Computed values

## Al4MnTe8Zn [C2, no. 5], (001) biaxial strain, ε = +0.5%
MACE-MPA-0 (machine-learned potential) results
energy relative to the unstrained cell: 0.272 meV/atom
mean in-plane stress, positive in tension: 0.271 GPa

## Hf4ZrW3C8 [Cm], +2.4% biaxial strain in the (001) plane, other dimensions held
DFT (PBEsol) results
remark: doubtful
energy relative to the unstrained cell: 27.89 meV/atom

## Ir2PdPtSi4 [Pm, no. 6], biaxially strained by +1.6% in the (001) plane, cell otherwise fixed
PET-MAD-S 1.6 (machine-learned potential) results
energy relative to the unstrained cell: 9.109 meV/atom
mean in-plane stress, positive in tension: 6.039 GPa

## Y2GeSiO7 [Cm], +0.75% biaxial strain in the (010) plane
DFT (PBE) results
energy relative to the unstrained cell: 0.895 meV/atom
mean in-plane stress, positive in tension: 1.544 GPa

## PdPtGe [Pm], -1.6% biaxial strain in the (010) plane
PET-OMAD-S (machine-learned potential) results
energy relative to the unstrained cell: 2.213 meV/atom
mean in-plane stress, positive in tension: -1.700 GPa

## ordered NiGe0.5Si0.5 [P21/m, no. 11], biaxially strained by +2% in the (001) plane, cell otherwise fixed
SevenNet-0 (machine-learned potential) results
energy relative to the unstrained cell: 10.45 meV/atom
mean in-plane stress, positive in tension: 6.170 GPa

## 2H-CuGaO2 [P63/mmc], +1% biaxial strain in the (11-20) plane
DFT-LDA results
energy relative to the unstrained cell: 2.830 meV/atom
mean in-plane stress, positive in tension: 4.264 GPa

## SnGe4S2Se3 [R3m], +2% biaxial strain in the (10-10) plane, other dimensions held
PET-OMat-S (machine-learned potential) results
energy relative to the unstrained cell: 4.293 meV/atom
mean in-plane stress, positive in tension: 1.389 GPa

## Ag3Al3Cu4 [P3m1, no. 156], (0001) biaxial strain, ε = +3%
PET-MAD-S 1.6 (machine-learned potential) results
energy relative to the unstrained cell: 13.08 meV/atom
mean in-plane stress, positive in tension: 4.362 GPa

## A15 triniobium aluminide, (110) biaxial strain, ε = +0.5%
PET-OMat-S (machine-learned potential) results
energy relative to the unstrained cell: 0.379 meV/atom
mean in-plane stress, positive in tension: 0.685 GPa

## CdI2-type tin diselenide, +1.5% axial strain in the [11-20] direction
DFT-LDA results
energy relative to the unstrained cell: 1.504 meV/atom
uniaxial stress, positive in tension: 1.292 GPa

## ordered Sn0.5Ge0.25Si0.25 [P-4m2, no. 115], -0.5% axial strain in the [110] direction
DFT (PBEsol) results
energy relative to the unstrained cell: 0.134 meV/atom
uniaxial stress, positive in tension: -0.242 GPa

## CN2Nb4Ta2 [C2, no. 5], +0.5% axial strain in the [001] direction
PET-OMat-S (machine-learned potential) results
energy relative to the unstrained cell: 0.272 meV/atom
uniaxial stress, positive in tension: 1.256 GPa

## ordered Ge0.5Si2.5N4 [Pm, no. 6], biaxially strained by +1.6% in the (001) plane, cell otherwise fixed
GFN1-xTB (tight binding) results
energy relative to the unstrained cell: 7.752 meV/atom
mean in-plane stress, positive in tension: 6.454 GPa

## K2BiSbO6 [R3], -4.5% biaxial strain in the (10-10) plane, other dimensions held
MACE-MPA-0 (machine-learned potential) results
energy relative to the unstrained cell: 32.70 meV/atom
mean in-plane stress, positive in tension: -7.695 GPa

## C4Si3Ti [P-4m2, no. 115], -1.2% axial strain in the [001] direction
DFT (PBEsol) results
energy relative to the unstrained cell: 1.312 meV/atom
uniaxial stress, positive in tension: -3.066 GPa

## CdZnW2O8 [P2], -1% biaxial strain in the (001) plane
DFT (PBEsol) results
energy relative to the unstrained cell: 1.703 meV/atom
mean in-plane stress, positive in tension: -2.087 GPa

## t-hafnium oxide, (110) biaxial strain, ε = -1%
WC results
energy relative to the unstrained cell: 3.030 meV/atom
mean in-plane stress, positive in tension: -4.659 GPa

## Ge2PbSi [P-4m2, no. 115], +1% strain along the [110] axis, no transverse cell relaxation
AM05 results
energy relative to the unstrained cell: 0.659 meV/atom
uniaxial stress, positive in tension: 0.824 GPa

## ordered In0.5Ga0.5Se [I222, no. 23], +0.5% axial strain in the [010] direction
DFT (PBEsol) results
energy relative to the unstrained cell: 0.049 meV/atom
uniaxial stress, positive in tension: 0.202 GPa

## NiPt3Si4 [Pm, no. 6], (001) biaxial strain, ε = +2%
PET-MAD-S 1.6 (machine-learned potential) results
energy relative to the unstrained cell: 8.378 meV/atom
mean in-plane stress, positive in tension: 4.431 GPa

## AsNb5P5Ta [Cm, no. 8], shear strain of +2.25% between the [001] and [010] directions
PET-MAD-S 1.6 (machine-learned potential) results
energy relative to the unstrained cell: 3.986 meV/atom
shear stress: 3.529 GPa

## ordered Na0.5Li0.5WO2 [C2/m, no. 12], +3% axial strain in the [010] direction
DFT (PBEsol) results
remark: doubtful
energy relative to the unstrained cell: 9.590 meV/atom

## ordered AlTe0.5Se0.25S0.25 [P3m1, no. 156], (0001) biaxial strain, ε = +3%
CHGNet 0.3.0+D3(BJ) (machine-learned potential) results
energy relative to the unstrained cell: 8.867 meV/atom
mean in-plane stress, positive in tension: 1.649 GPa

## tetragonal potassium hexabromostannate [P4/mnc, no. 128], +2% strain along the [100] axis, no transverse cell relaxation
DFT (PBE) results
energy relative to the unstrained cell: 0.441 meV/atom
uniaxial stress, positive in tension: 0.236 GPa

## Co2LiO2S2 [Cm, no. 8], biaxially strained by +2.4% in the (001) plane, cell otherwise fixed
DFT (PBEsol) results
energy relative to the unstrained cell: 9.117 meV/atom
mean in-plane stress, positive in tension: 5.231 GPa

## HfTiO4 [Pc], +0.5% biaxial strain in the (001) plane
PET-OMat-S (machine-learned potential) results
energy relative to the unstrained cell: 0.558 meV/atom
mean in-plane stress, positive in tension: 1.555 GPa

## C4HfY [Pmmm, no. 47], biaxially strained by +1% in the (001) plane, cell otherwise fixed
PET-OMat-S (machine-learned potential) results
energy relative to the unstrained cell: 3.711 meV/atom
mean in-plane stress, positive in tension: 5.577 GPa

## RhO2 (rhodium dioxide), two-dimensional crystal, isotropic in-plane strain of +1%
PET-OMat-S (machine-learned potential) results
energy relative to the unstrained cell: 2.647 meV/atom
mean in-plane stress, positive in tension: 1.527 N/m

## Ca2TiGeN4 [I-4], -3% uniaxial strain along [100], other dimensions held
DFT (PBEsol) results
energy relative to the unstrained cell: 10.54 meV/atom
uniaxial stress, positive in tension: -8.234 GPa

## ordered Ga2.5Al0.5N2As [P3m1, no. 156], shear strain of +0.75% between the [0001] and [1-100] directions
PET-MAD-S 1.6 (machine-learned potential) results
energy relative to the unstrained cell: 0.135 meV/atom
shear stress: 0.416 GPa

## BiGeSbTe4 [R3m, no. 160], +0.8% axial strain in the [1-100] direction
DFT-LDA results
energy relative to the unstrained cell: 0.262 meV/atom
uniaxial stress, positive in tension: 0.327 GPa